First-principles data

Formula  System  Functional  Remark  log_10 k(100 °C) for barrier crossing by the adsorbed reactant (k in s⁻¹)  log_10 k(200 °C) for barrier crossing by the adsorbed reactant (k in s⁻¹)  log_10 k(300 °C) for barrier crossing by the adsorbed reactant (k in s⁻¹)  log_10 k(400 °C) for barrier crossing by the adsorbed reactant (k in s⁻¹)
(101)-oriented alpha-cristobalite SiO2 with a silanol number of 4.9 OH/nm2 (all single silanols)  reaction O-AlMe2* + Me2NNH2 → O-AlMe(NHNMe2)* + CH4 (co-reactant's ligand exchange; following O-H* + AlMe3 → O-AlMe2* + CH4; the grafted Al is bonded to one O and one OH of the surface), 1.63 nm² cell  transition-state theory on RPBE//r2SCAN+rVV10  r2SCAN+rVV10 missed its lab check on barriers  0.8  3.1  4.6  5.6